Calculated properties

CoGe2K2O6 [C222_1] / DFT (r2SCAN) / maximum spin magnetic moment on a single atom: 2.640 Bohr magnetons
Co2K2O5Rb4 [C2/m] / PBE+U / maximum spin magnetic moment on a single atom: 2.520 Bohr magnetons